First-principles data

Calculations on TiGeO4 in Cmmm (-1.6% biaxial strain in the (001) plane) with DFT-PBE yield a volume of 10.0 Å3/atom.
With DFT-PBE, we obtain for Ag2In2Sn in Cm (+2% biaxial strain in the (100) plane) a volume of 23.2 Å3/atom.